| compound | space group | experiment | method | magnetic moment [Bohr magnetons per atom] |
|---|---|---|---|---|
| triclinic Rb4Co2S5 | P-1, #2 | - | r2SCAN+rVV10 | 0.00 |
| trigonal Ta3VGa2C2 | P3m1, #156 | - | r²SCAN | 0.00 |
| monoclinic Zn2VWO6 | P21/c, #14 | - | r2SCAN+U | 0.00 |
| monoclinic Ba2YPuS6 | P21/c, #14 | - | r2SCAN+rVV10 | 0.00 |
| rhombohedral Cs2Mn3InF12 | R-3m, #166 | - | r2SCAN+U | 0.00 |
| Zr4AgC3 | P63/mmc | - | r²SCAN | 0.09 |
| Sr3Cu2O6 | I4/mmm | - | r²SCAN | 0.00 |
| monoclinic C14H14IMnO6 | P21, #4 | - | r2SCAN+rVV10 | 0.00 |
| KBeCrS3 | Cmcm | - | r²SCAN | 0.00 |
| triclinic SrMnNpO5 | P-1, #2 | - | r2SCAN+U | 0.75 |
| orthorhombic CrFe6B2 | Immm, #71 | - | r²SCAN | 1.20 |
| tetragonal NaCuRhF6 | P42nm, #102 | - | r2SCAN+U | 0.00 |
| trigonal BaCaVF6 | P-31c, #163 | - | r2SCAN+U | 0.33 |
| triclinic CsNiHfS3 | P-1, #2 | - | r²SCAN | 0.00 |
| Cs2AmCl6 | I4/mmm | - | r2SCAN+rVV10 | 0.56 |
| tetragonal CrNiPdPt | I-4m2, #119 | - | r²SCAN | 0.00 |
| trigonal KPuMo2O8 | P-3m1, #164 | - | r²SCAN | 0.42 |
| NiRh4IrGa2 | P4/mmm | - | r²SCAN | 0.00 |
| trigonal YBiRuO6 | P-31c, #163 | - | r²SCAN | 0.23 |
| Nb6CrGa | Pm-3 | - | r²SCAN | 0.11 |
| orthorhombic Mn2SnO4 | Imma, #74 | Mn2SnO4 (spinel, Fd-3m): saturation moment per atom 0.05 μB (0 K) | r2SCAN+U | 0.00 |
| Li2CoSnO4 | C2 | - | r2SCAN+U | 0.00 |
| hexagonal Ti2Fe3Ga | P63/mmc, #194 | - | r²SCAN | 0.62 |
| tetragonal Sc6HfAl | P4/mmm, #123 | - | r²SCAN | 0.00 |